First-principles data

Task: estimate the optB88-vdW result for HfTiSiGe (space group P21/m).
Answer: density of states within about 0.2 eV of the Fermi level 0.437 states/eV per atom

Task: estimate the mBEEF result for orthorhombic Fe3Pt (space group Immm).
Answer: density of states within about 0.2 eV of the Fermi level 0.606 states/eV per atom, mean Fermi velocity 4.071 10⁵ m/s, spin polarisation near the Fermi level -59.57 % and largest spin moment on one atom 2.878 μB
Experimentally, Fe3Pt (Cu3Au type, Pm-3m) has an ordered moment of 2.7 μB (for Fe, 4.2 K, atomically ordered).

Task: estimate the MS2 result for hexagonal Sn2GePb (space group P-6m2).
Answer: density of states within about 0.2 eV of the Fermi level 0.174 states/eV per atom

Q: What does r²SCAN-L give for orthorhombic Hf2TaNiSi4 (space group Pmm2)?
A: The density of states within about 0.2 eV of the Fermi level is 0.505 states/eV per atom.